Simulation summary

According to rev-vdW-DF2//r2SCAN+rVV10, the reaction InCH3(g) + H* → InH(CH3)* (insertion in a surface bond) at a surface Al atom on hydrogen-covered AlN(0001) (H on 3 of every 4 surface atoms, 1.00 nm² slab cell) (remark: not checked against measurements) has an adsorption energy before reaction (negative if bound) of -2.38 eV.
At the HSE06-D3(BJ)//r2SCAN+rVV10 with a CCSD(T) cluster correction level, the etch step (*C)3CH + HCl(g) → (*C)2CHCl + *CH (HCl breaking the C-C back bond) on H-saturated diamond(111) with every topmost C atom capped by one H (0.88 nm² surface cell) (remark: not checked against measurements) shows an adsorption energy before reaction (negative if bound) of -0.14 eV.
According to RPBE//r2SCAN+rVV10, the etch step (*Si)2(*SiCl)SiCl + Br(g) → Si-Br-Si, with the radical bridging the two atoms whose bond has parted (Br• breaking the Si-Si dimer bond) on Si(100)-(2×1):Cl with one Cl on each dimer atom (1.18 nm² surface cell) (remark: not checked against measurements; without the halogen atom's spin-orbit coupling) has an adsorption energy before reaction (negative if bound) of -0.01 eV.
According to rev-vdW-DF2//r2SCAN+rVV10, the etch step HF(g) → F (on 1 Ta) + H (on 1 OH) (HF splitting its H-F bond, starting over Ta and O) on a-Ta$_2$O$_5$ surface with OH coverage of 4.7 nm⁻² (1.27 nm² surface cell) (remark: not checked against measurements; one patch of a glass that a learned potential made; the surface is metastable, as it has a lower form) has an adsorption energy before reaction (negative if bound) of -1.00 eV, a reaction energy (from the separated reactants to the product) of -0.61 eV and an energy of the same dissociation (from the separated reactants to its lowest product found, which may be bonded otherwise than in the equation) of -1.16 eV.
At the RPBE//r2SCAN+rVV10 level, the reaction Si(SiH3)4(g) + H* → Si(SiH3)3* + SiH4(g) (exchange with a surface group; the two bonds swap partners) at a surface Ge atom on hydrogen-covered germanium (110) surface (1.36 nm² surface cell) (remark: not checked against measurements) shows an adsorption energy before reaction (negative if bound) of 0.24 eV and a reaction energy (from the separated reactants to the separated products) of 0.34 eV.
According to HSE06-D3(BJ)//r2SCAN+rVV10, the ligand transfer F* + SiBr4 → Br* + SiFBr3, which hands Br to a top Al atom (originally bonded to 2 O and 2 F) on fluorine-passivated α-Al$_2$O$_3$(0001) with 10.2 fluorine atoms per nm² (1.37 nm² surface cell) (remark: not checked against measurements; the starting site has a lower form) has an adsorption energy before reaction (negative if bound) of -0.50 eV, a reaction energy (from the separated reactants to the separated products) of -0.38 eV, a reaction energy (from the separated reactants to the adsorbed products, before desorption) of -0.99 eV and a desorption energy of the gaseous product of 0.61 eV.
According to HSE06-D3(BJ)//r2SCAN+rVV10 with a ωB97M-V cluster correction, the reaction O-Al(OH)(OiPr)* + H2O → O-Al(OH)2* + iPrOH (co-reactant's ligand exchange; following O-H* + AlMe2(OiPr) → O-AlMe(OiPr)* + CH4 and then O-AlMe(OiPr)* + H2O → O-Al(OH)(OiPr)* + CH4; the grafted Al is bonded to one O and one OH of the surface) on (101) face of α-cristobalite (SiO$_2$) bearing 4.9 single silanols (≡Si–OH) per square nanometre (1.63 nm² supercell) (remark: not checked against measurements) has an adsorption energy before reaction (negative if bound) of -0.91 eV, a reaction energy (from the separated reactants to the separated products) of 0.18 eV, a reaction energy (from the separated reactants to the adsorbed products, before desorption) of -0.72 eV and a desorption energy of the gaseous product of 0.89 eV.
According to ωB97M-V//r2SCAN+rVV10 with a CCSD(T) cluster correction, the reaction P(SiH3)3(g) + Cl* → P(SiH3)2* + SiH3Cl(g) (exchange with a surface group; the two bonds swap partners) at a surface Sn atom next to Ge on Ge(001)-(2×1):Cl (2.56 nm² surface cell) (remark: not checked against measurements) has an adsorption energy before reaction (negative if bound) of -0.67 eV, a reaction energy (from the separated reactants to the separated products) of -0.69 eV, a reaction energy (from the separated reactants to the adsorbed products, before desorption) of -0.92 eV and a desorption energy of the gaseous product of 0.23 eV.
At the rev-vdW-DF2//r2SCAN+rVV10 level, the reaction O-H* + AlHMe2 → O-AlMe2* + H2 (first ligand exchange) on hydroxylated monoclinic HfO2(-111), with 2.3 terminal OH and 2.3 bridging OH per nm² (1.31 nm² cell) (remark: not checked against measurements) shows an adsorption energy before reaction (negative if bound) of -2.31 eV, a reaction energy (from the separated reactants to the separated products) of -2.88 eV, a reaction energy (from the separated reactants to the adsorbed products, before desorption) of -2.95 eV and a desorption energy of the gaseous product of 0.07 eV.
According to HSE06-D3(BJ)//r2SCAN+rVV10 with a ωB97M-V cluster correction, the etch step F2(g) → F (on a further Ge) + F (on a further Si), with the surface's Ge-Si parted (the first reaction of F2 near the Si-Ge back bond of (*Ge)SiF3; once the site has reacted with 2 F2) on Si$_{0.5}$Ge$_{0.5}$(100)-(2×1), with one F on each dimer atom (near the site: one Ge atom starts bonded to Si at 2.36, Ge at 2.43, Ge at 2.44, Ge at 2.45 Å, 1.22 nm² cell) (remark: not checked against measurements; one random arrangement of the alloy) has an adsorption energy before reaction (negative if bound) of -0.08 eV and a reaction energy (from the separated reactants to the product) of -7.70 eV.
At the RPBE//r2SCAN+rVV10 level, the etch step (*N)2(*NH)Si(NH2) + HBr(g) → (*N)2(*NH)SiBr + NH3(g) (HBr replacing NH2) on β-Si$_3$N$_4$(0001) terminated with 6.0 NH$_2$/nm² and 6.0 NH/nm² (1.50 nm² surface cell) (remark: not checked against measurements; a proton is already shared or passed in the adsorbed state) shows an adsorption energy before reaction (negative if bound) of -0.73 eV.
According to ωB97M-V//r2SCAN+rVV10, the ligand transfer F* + TiCl4 → Cl* + TiFCl3, which hands Cl to a top Ga atom (originally bonded to 3 F and 2 O; already with 2 Cl in place of as many F) on fluorinated β-Ga2O3(010), with 11.6 F per nm² (1.37 nm² cell) (remark: not checked against measurements; the surface is metastable, as it has a lower form) has an adsorption energy before reaction (negative if bound) of -1.36 eV.
According to r2SCAN+rVV10, the reaction O-H* + SiH3(NiPr2) → O-SiH3* + HNiPr2 (first ligand exchange) on GaAs(110), with one OH on each top Ga and one H on each top As (1.35 nm² cell) (remark: not checked against measurements) has an adsorption energy before reaction (negative if bound) of -0.67 eV, a reaction energy (from the separated reactants to the separated products) of -0.83 eV, a reaction energy (from the separated reactants to the adsorbed products, before desorption) of -1.30 eV and a desorption energy of the gaseous product of 0.47 eV.
According to RPBE//r2SCAN+rVV10, the etch step *ZrBr + HBr(g) → *ZrBr-Br + H (on 1 O), where Br is shared with Zr (HBr splitting its H-Br bond; once the site has reacted with 1 HBr) on bare monoclinic ZrO2(-111) (1.33 nm² cell) (remark: not checked against measurements) has an adsorption energy before reaction (negative if bound) of -0.18 eV.
According to r2SCAN+rVV10, the reaction N-H* + AlMe3 → N-AlMe2* + CH4 (first ligand exchange) on TiN(111), with a full layer of NH in the places of the next N (0.93 nm² cell) (remark: not checked against measurements) has an adsorption energy before reaction (negative if bound) of -1.00 eV, a reaction energy (from the separated reactants to the separated products) of -1.94 eV, a reaction energy (from the separated reactants to the adsorbed products, before desorption) of -2.13 eV and a desorption energy of the gaseous product of 0.19 eV.
According to ωB97M-V//r2SCAN+rVV10, the ligand transfer F* + HBr → Br* + HF, which hands Br to a top Al atom (originally bonded to 4 F and 2 O) on amorphous AlOF (1.39 nm² cell) (remark: not checked against measurements; one site of one small amorphous model; the starting site has a lower form) has an adsorption energy before reaction (negative if bound) of -0.54 eV, a reaction energy (from the separated reactants to the separated products) of 0.30 eV, a reaction energy (from the separated reactants to the adsorbed products, before desorption) of 0.16 eV and a desorption energy of the gaseous product of 0.13 eV.
At the ωB97M-V//r2SCAN+rVV10 level, the reaction Ga(CH3)3(g) + NH2* → NH(Ga(CH3)2)* + CH4(g) (exchange with a surface group; the two bonds swap partners) at a surface Ga atom on otherwise clean GaN(10-10) (a neighbouring N bears H, 1.32 nm² cell) (remark: not checked against measurements) shows an adsorption energy before reaction (negative if bound) of -1.65 eV, a reaction energy (from the separated reactants to the separated products) of -1.48 eV, a reaction energy (from the separated reactants to the adsorbed products, before desorption) of -1.86 eV and a desorption energy of the gaseous product of 0.38 eV.
According to rev-vdW-DF2//r2SCAN+rVV10, the ligand transfer F* + BF2Cl → Cl* + BF3, which hands Cl to a top Hf atom (originally bonded to 6 F) on HfF4(100) (1.52 nm² cell) (remark: not checked against measurements) has an adsorption energy before reaction (negative if bound) of -0.44 eV, a reaction energy (from the separated reactants to the separated products) of -0.34 eV, a reaction energy (from the separated reactants to the adsorbed products, before desorption) of -0.42 eV and a desorption energy of the gaseous product of 0.07 eV.
According to HSE06-D3(BJ)//r2SCAN+rVV10, the ligand transfer F* + AlCl(CH3)2 → Cl* + AlF(CH3)2, which hands Cl to the added Zr atom (originally bonded to 6 F) on β-ZrF$_4$(100) with one additional formula unit of ZrF$_4$ (1.54 nm² surface cell) (remark: not checked against measurements) has an adsorption energy before reaction (negative if bound) of -1.64 eV, a reaction energy (from the separated reactants to the separated products) of 0.16 eV, a reaction energy (from the separated reactants to the adsorbed products, before desorption) of -1.73 eV and a desorption energy of the gaseous product of 1.89 eV.
According to RPBE//r2SCAN+rVV10, the reaction W(CO)6 → W(CO)5* + CO* (dissociative adsorption) on Co(0001) clean surface (0.84 nm² surface cell) (remark: not checked against measurements) has an adsorption energy before reaction (negative if bound) of -0.09 eV, a reaction energy (from the separated reactants to the product) of -0.18 eV and a reaction energy (from the separated reactants to the product, at the best site found) of -0.53 eV.
According to HSE06-D3(BJ)//r2SCAN+rVV10, the ligand transfer F* + HCOOH → HCOO* + HF, which hands HCOO to a top Al atom (originally bonded to 6 F) on α-AlF3(01-12) at its sixfold site (1.92 nm² cell) (remark: not checked against measurements) has an adsorption energy before reaction (negative if bound) of -2.02 eV and a reaction energy (from the separated reactants to the separated products) of -1.06 eV.
At the ωB97M-V//r2SCAN+rVV10 level, the reaction AsH3(g) + CH3* → AsH2* + CH4(g) (exchange with a surface group; the molecule's H atom bonds to the surface group's C atom, and the rest of the molecule stays on the surface) at a surface In atom on otherwise clean (110)-oriented InSb surface (H on an adjacent Sb, 1.80 nm² surface cell) (remark: not checked against measurements) shows an adsorption energy before reaction (negative if bound) of -0.63 eV, a reaction energy (from the separated reactants to the separated products) of -0.84 eV, a reaction energy (from the separated reactants to the adsorbed products, before desorption) of -1.11 eV and a desorption energy of the gaseous product of 0.27 eV.